When a Sc3SeS2(001) slab (Immm) (film thickness 11.1 Å) is calculated with HSE06, the density of states within about 0.2 eV of the Fermi level is 0.395 states/eV per atom.

We ran r2SCAN on an In3Al2P2As3(100) slab (Imm2) (film thickness 8.2 Å) and found that its surface energy is 0.71 J/m².

We ran r2SCAN on a neutral P interstitial in InGa5P6 (R3) (24-atom cell) and found that its largest shift of a host atom is 1.393 Å.

We ran PBEsol on SrCaMg4Ag8 (P4/mmm) and found that its volume is 20.2 Å³ per atom.

When the Bi_{Te} defect in AgHg2InTe4 (I-42m) (1 out of 16) is calculated with r²SCAN+D3(BJ) (remark: doubtful: it includes the strain energy of another functional's geometry), the substitution energy is 1.25 eV.

We ran r²SCAN+SOC on the Ta_{Hf} defect in HfGe2 (C2/c) (1 out of 10) and found that its density of states within about 0.4 eV of the Fermi level is 0.316 states/eV per atom.

When BaSr8MgLa2 (Imm2) is calculated with r2SCAN, the energy of formation is 0.13 eV per atom.

When an Y2LuScO6(010) slab (P21/c) (film thickness 8.2 Å) is calculated with r2SCAN, the ionization potential is 5.74 eV.

We ran PBEsol on the (100) surface of Co4Cu (I4/m) (8.2 Å film) and found that its density of states within about 0.2 eV of the Fermi level is 1.162 states/eV per atom, its spin polarisation near the Fermi level is -72.21 % and its largest spin moment on one atom is 1.941 μB.

When the neutral Vac_{Ag} defect in AgCuHgGeTe4 (I-4) (32-atom cell, chemical potentials of the pure elements) is calculated with HSE06 (remark: doubtful: it includes the strain energy of another functional's geometry), the defect formation energy is 0.93 eV.

We ran HSE06 on Be substituting for Zn in ilmenite-type ZnGeO3 (R-3) (1 in 8) and found that its calculated widest gap near the Fermi level is 4.564 eV and its calculated gap between filled and empty levels is 4.564 eV.

We ran PBEsol+D3(BJ) on As substituting for P (site 2 of 5) in SbP5 (Cm) (1 in 30) and found that its calculated gap between filled and empty levels is 0.000 eV.